| compound | space group | system | functional | remark | result | experimental value |
|---|---|---|---|---|---|---|
| GaAl2PAs2 | P3m1 | - | SCAN | - | harmonic mean of the directional hole effective masses 0.222 m_e | - |
| Ge2STe | R3m | ε_biax = -0.5% in the (0001) plane | rev-vdW-DF2 | - | harmonic mean of the directional hole effective masses 0.224 m_e; arithmetic mean of the Voigt and Reuss shear moduli 26.31 GPa; E_VRH 64.71 GPa; elastic stiffness c11 102.4 GPa; elastic stiffness c12 28.25 GPa | - |
| w-boron nitride | - | - | DFT (LDA) | - | harmonic mean of the directional hole effective masses 0.696 m_e | - |
| RbLaS2 | R-3m | lattice fixed to that of KLaS2 | TASK | doubtful | harmonic mean of the directional hole effective masses 1.297 m_e | - |
| calcium cyanamide | R-3m | - | BLYP | - | harmonic mean of the directional hole effective masses 0.899 m_e | - |
| cristobalite-type boron phosphate | - | at 4.5 gigapascals | DFT-PBEsol | doubtful | harmonic mean of the directional hole effective masses 2.121 m_e | - |
| rorisite (CaFCl) | P4/nmm | - | PBE+D3 | doubtful | harmonic mean of the directional hole effective masses 1.486 m_e | - |
| zinc telluride | - | under uniaxial strain of +3% in the [111] direction | DFT-PBE | - | harmonic mean of the directional hole effective masses 0.192 m_e | unstrained ZnTe (zincblende, F-43m): hole mass = 0.6 m_e |
| wurtzite beryllium telluride | P63mc | - | LDA (VWN) | - | harmonic mean of the directional hole effective masses 0.349 m_e | - |
| GeSiC2 | R3m | under biaxial strain of +2.4% in the (0001) plane, other dimensions fixed | GFN1-xTB (tight binding) | - | harmonic mean of the directional hole effective masses 0.439 m_e; E_strain 17.99 meV per atom; mean in-plane stress σ∥ (positive = tensile) 9.330 GPa | - |
| GaAlSb2 | P-4m2 | ε_biax = -1.2% in the (001) plane | DFT (LDA) | - | harmonic mean of the directional hole effective masses 0.073 m_e | - |
| GaAlN2 | P3m1 | - | DFT-PBEsol | - | harmonic mean of the directional hole effective masses 0.621 m_e | - |
| potassium auride oxide | Pm-3m | - | DFT-r2SCAN | doubtful | harmonic mean of the directional hole effective masses 2.092 m_e | - |
| zincblende boron phosphide | F-43m | under biaxial strain of +2.4% in the (001) plane, other dimensions fixed | WC | - | harmonic mean of the directional hole effective masses 0.269 m_e | - |
| cubic ZnIn2S4 | Fd-3m | - | DFT-PBE | - | harmonic mean of the directional hole effective masses 0.996 m_e | - |
| HfPtSi | F-43m | - | DFT-PBE | - | harmonic mean of the directional hole effective masses 0.431 m_e | - |
| LiBePS4 | I-4 | - | rVV10 | - | harmonic mean of the directional hole effective masses 1.145 m_e | - |
| elpasolite cesium sodium yttrium chloride | - | - | TASK | doubtful | harmonic mean of the directional hole effective masses 2.057 m_e | - |
| m-zirconia | - | at 3 gigapascals | DFT-PBE | doubtful | harmonic mean of the directional hole effective masses 2.732 m_e | - |
| ScAl2N3 | I-4m2 | - | optB88-vdW | doubtful | harmonic mean of the directional hole effective masses 1.812 m_e | - |
| yttrium thiophosphate | I-4 | lattice fixed to that of InPS4 | DFT-PBEsol | - | harmonic mean of the directional hole effective masses 1.545 m_e; elastic stiffness c11 45.94 GPa; elastic stiffness c12 29.16 GPa; elastic stiffness c13 25.28 GPa; elastic stiffness c33 10.96 GPa | - |
| germanium carbide | R-3m | under uniaxial strain of +1.2% in the [0001] direction | PBE+D3 | - | harmonic mean of the directional hole effective masses 0.311 m_e | - |
| Cd3STe2 | I-4m2 | - | PBEsol+D3 | - | harmonic mean of the directional hole effective masses 0.180 m_e | - |
| mercuric fluoride | Fm-3m | - | DFT-PBEsol | doubtful | harmonic mean of the directional hole effective masses 2.415 m_e | - |